First-principles data

binary-encounter-Bethe (BEB) theory on Hartree-Fock orbitals with an ωB97M-V threshold run on gaseous Co(CO)2(NO), name: dicarbonyl(nitrosyl)cobalt (remark: not checked against measurements; its ionization threshold is unsure; spin-contaminated) finished: total ionization cross section at an incident electron energy of 8 eV = 0.0315 Å², total ionization cross section at an incident electron energy of 10 eV = 0.475 Å², total ionization cross section at an incident electron energy of 12 eV = 0.895 Å², total ionization cross section at an incident electron energy of 15 eV = 1.49 Å², total ionization cross section at an incident electron energy of 20 eV = 2.78 Å², total ionization cross section at an incident electron energy of 30 eV = 5.82 Å²
PBEsol ΔSCF on HSE06 geometries run on SiO2 on Si3N4, N atom (bonded to 3 Si at 1.68 to 1.86 Å; 2.9 Å from the defect's centre; 6.3 Å into the amorphous Si3N4 from the other interface) at an N vacancy (charge -3; 6.2 Å into the amorphous Si3N4 from the interface) in a stack (remark: atoms' shifts narrowly missed their lab check; one small model of the interface; not converged with the cell's size) finished: N 1s binding energy shift with respect to the same atom without the defect = -2.36 eV, initial-state contribution to the N 1s core-level shift relative to the same atom without the defect = -2.05 eV, final-state term of ΔEB(N 1s) relative to the same atom in the defect-free model = -0.31 eV
r2SCAN+rVV10 run on a bilayer of α-In2Se3-type Al2Se3 (fourfold side up) on α-In2Se3-type Al2Se3 (fourfold side down) in AbBcA CaBbC stacking, sites lettered from the bottom, anions in capitals (remark: not checked against measurements) finished: valence band maximum at 0.24 of the way from Γ to M relative to the upper vacuum level = -4.882 eV, fraction of the VBM state localized on layer 1 from the bottom = 50 %, fraction of the VBM state localized on layer 2 from the bottom = 50 %, M-point conduction-band minimum (CBM) measured from the upper-surface vacuum level = -2.954 eV, contribution of layer 1 from the bottom to the conduction band minimum = 50 %, contribution of layer 2 from the bottom to the conduction band minimum = 50 %
HSE06 run on cassiterite (tin dioxide), Zn_Sn, charge state +1, total spin 3/2, point group approx. Cs (remark: a lower, rearranged state exists) finished: summed spin population Σρ(O) = 3.05 electrons, summed spin population Σρ(Sn) = -0.04 electrons, summed spin population Σρ(Zn) = 0.00 electrons
PBEsol run on a single Na adatom on Si(100)-(2×1), with one Cl on each dimer atom (remark: the same calculation in r2SCAN+rVV10 missed its lab check on metal adatoms) finished: energy of adsorption from the free atom (negative for stable adsorption) = -2.388 eV
r2SCAN on r2SCAN+rVV10 geometries run on m-ZrO2 (-111) slab in vacuum (P21/c, 6 cation layers), clean surfaces, 1 substitutional Hf for Zr in a 44 Å² lateral cell, dopants at the film centre (remark: not checked against measurements) finished: solution energy (taking up monoclinic HfO2 and giving off monoclinic ZrO2) = 0.004 eV per Hf, magnitude of the doping-induced change in the vacuum-level step = 0.03 eV
HSE06 on r2SCAN geometries run on amorphous InGaZnO_x (In/Ga/Zn molar ratio 3/1/1), Ga atom (bonded to 5 O at 1.91 to 1.97 Å), quenched sample no. 8, free of defects (remark: such values missed their lab check; a learned potential made the glass) finished: ⁷¹Ga quadrupole coupling constant (C_Q) = 20.0 MHz
harmonic transition-state theory on r2SCAN+rVV10//rev-vdW-DF2 run on dissociation of adsorbed HCOOH into adsorbed CHOH and O on Cl-precovered Ru(0001) (5.9 Cl atoms per nm²), slab area 1.02 × 10⁻¹⁴ cm² per cell (remark: the same calculation in rev-vdW-DF2 missed its lab check on clean surfaces' barriers) finished: log10(k1/s⁻¹), forward step, T = 200 °C = 1.2, log10(k1/s⁻¹), forward step, T = 300 °C = 3.1, log10(k1/s⁻¹), forward step, T = 400 °C = 4.4
HSE06-D3(BJ)//r2SCAN+rVV10 run on (110) face of In0.5Ga0.5As with no preadsorbed species, etch step *AsH + HBr(g) → Br (on 1 In) + *AsH-H (HBr splitting its H-Br bond; once the site has reacted with 1 HBr), simulation box with 1.46 nm² in-plane area (remark: not checked against measurements; the alloy is an ordered stand-in) finished: energy of adsorption before reaction (negative = favourable) = -0.76 eV, reaction energy from separated reactants to product = -0.61 eV
r2SCAN run on niobium diboride (P6/mmm, No. 191), Be_B (remark: not checked against measurements; the ideal crystal is unstable in this method) finished: Be impurity formation energy, referenced to bulk Be and bulk B = -0.04 eV
r2SCAN run on ZrSi2 (Cmcm), free-standing 0.93 nm diameter [100] nanowire, 15 atoms per repeat, as Zr5Si10 (remark: not checked against measurements; partly reconstructed from the ideal cut; magnetic here, unlike the bulk, perhaps spuriously) finished: E − E_bulk per atom at 0 K = 0.815 eV atom⁻¹, surface excess energy based on nominal area at 0 K = 1.82 J m⁻²
LAK ΔSCF on r2SCAN geometries run on monoclinic-phase HfO2(001) capacitor with Ti3AlC(001) electrodes, O atom (bonded to 1 Si at 1.67 Å and 2 Hf at 2.13 to 2.24 Å; bonded to the added Si; 4.4 Å into the monoclinic HfO2(001) from the electrode's outer plane) at Si on Hf's site (2.9 Å into the monoclinic HfO2(001) from the electrode's outer plane) in a stack (remark: atoms' shifts narrowly missed their lab check; one small model of the interface; the stack's own moments are left out) finished: O 1s binding energy shift with respect to the same atom without the defect = 1.24 eV
rev-vdW-DF2 run on α-cristobalite SiO2(101) with a single-silanol density of 4.9 nm⁻², band of the Hf-O stretch of OH bonded to two Hf (mixed with the skeletal bend at Hf bonded to three Cl and two O; one mode per cell) at the reacting site after the step Hf-O-H* + HfCl4 → Hf-O-HfCl3* + HCl (earlier: HfCl4 binds at O-H and loses Cl as HCl, then H2O replaces the grafted group's Cl with OH, releasing HCl (three times)), computational cell 1.6 nm² in area (remark: not checked against measurements; the product may have lower forms) finished: infrared intensity I⊥ (per cell, field perpendicular to the surface plane) = 0.7 km/mol
optB88-vdW//rev-vdW-DF2 run on the reaction AlBrI3* → AlI3* + Br* on Al-terminated D023-ZrAl3(110) (remark: the same calculation in rev-vdW-DF2 missed its lab check; only an estimate, as no saddle converged; further bonds break past the saddle) finished: transition-state energy relative to the adsorbed reactant = 0.61 eV
LAK on r2SCAN geometries run on Si:Se (Fd-3m, [Se] = 7.7×10²⁰ cm⁻³, 1.56% of Si sites), periodic neutral impurities, r2SCAN lattice of the undoped host, spin-orbit coupling neglected (remark: not checked against measurements; its carriers are neither clearly free nor bound) finished: calculated VBM-referenced mean energy of the in-gap impurity band (IB) = 1.09 eV, calculated lower edge of the in-gap impurity band relative to the VBM = 0.67 eV, calculated E_max(in-gap impurity band) − Ev = 1.26 eV, electron occupancy of the impurity band in the bandgap = 93 %, weight of the in-gap impurity states on the Se site = 14 %, weight on the first coordination shell of Se of the impurity band (IB) within the bandgap = 38 %
HSE06 on r2SCAN geometries run on amorphous InGaZnO_x (In/Ga/Zn molar ratio 1/3/6), Ga atom (bonded to 5 O at 1.83 to 2.20 Å), quenched sample no. 5, free of defects (remark: such values missed their lab check; a learned potential made the glass) finished: ⁷¹Ga quadrupole coupling constant (C_Q) = 28.8 MHz